Simulation summary

compound & theory & remark & result \\
\hline
gas-phase reaction [Mo(OH)4]2 → 2 Mo(OH)4 & ωB97M(2)//PBE0-D3(BJ) & not checked against measurements; a ground state's spin is unsure & dissociation enthalpy at 298 K 193.7 kJ/mol \\
gas-phase reaction [SrBr2]2 → 2 SrBr2 & PBE0-D3(BJ) & not checked against measurements & dissociation enthalpy at 298 K 221.0 kJ/mol; reaction entropy at 298 K and 1 bar 181 J/(mol K) \\
gas-phase reaction [Zn(SMe)2]2 → 2 Zn(SMe)2 & CCSD(T)//PBE0-D3(BJ) & not checked against measurements & dissociation enthalpy at 298 K 137.7 kJ/mol \\
the gas-phase reaction Al2H2(CH3)4 → 2 AlH(CH3)2 & r2SCAN-D4//PBE0-D3(BJ) & not checked against measurements & dissociation enthalpy at 298 K 154.8 kJ/mol \\